First-principles data

Sc$_{2}$Au$_{3}$In(10$\bar{1}$0) slab (P$\bar{3}$m1), 8.2 Å thick film
functional: PET-OMat-S (machine-learned potential)
surface energy σ: 1.04 J m-2

MgCd$_{2}$SSe$_{2}$(010) slab (Cmc2$_{1}$), 10.9 Å thick film
functional: SCAN
remark: doubtful: it includes the strain energy of another functional's geometry
surface energy σ: 0.43 J m-2

TaNbW$_{2}$(110) slab (P4/mmm), 4.5 Å thick film
functional: GGA-PBEsol
surface energy σ: 3.09 J m-2

Ti$_{3}$Zn$_{2}$Ga(100) slab (Cmmm), 7.9 Å thick film
functional: LDA
remark: doubtful: it includes the strain energy of another functional's geometry
surface energy σ: 2.00 J m-2

FrRuF$_{6}$(11$\bar{2}$0) slab (R$\bar{3}$m), 4.1 Å thick film
functional: r2SCAN+D3(BJ)
surface energy σ: 0.14 J m-2

RhNi3 (P63/mmc), (0001) surface, 6.1 Å film
functional: GGA-PBEsol
surface energy σ: 2.20 J m-2

Fe$_{7}$Pt$_{6}$(10$\bar{1}$1) slab (R$\bar{3}$m), 12.2 Å thick film
functional: GGA-PBEsol
surface energy σ: 2.24 J m-2

TaW$_{2}$Mo$_{2}$(0001) slab (R$\bar{3}$m), 4.6 Å thick film
functional: HSE06
remark: doubtful: it includes the strain energy of another functional's geometry
surface energy σ: 3.22 J m-2